First-principles data

According to DFT-PBEsol, the band of the bend of OH bonded to Si (mixed with the Si-O stretch of OH bonded to Si; motion of the slab's own bonds; the higher in wavenumber of 2 such; one mode per cell) at the reacting site after the step Hf-O-H* + TiCl4 → Hf-O-TiCl3* + HCl (earlier: HfCl4 binds at O-H and loses Cl as HCl, then H2O replaces the grafted group's Cl with OH, releasing HCl (three times)) on α-cristobalite SiO2(101) slab bearing 4.9 single silanols (≡Si-OH) per square nanometer of surface (slab model with a cell area of 1.6 nm²) (remark: not checked against measurements; the product may have lower forms; rough, from few k-points) has an in-plane IR intensity per cell (x + y) of 45 km/mol.